At the r²SCAN level, Ge_Si (site 4 of 6) in Si11C (P-4m2, No. 115) (1 in every 44 substituted) shows an energy of substitution of 0.1 eV.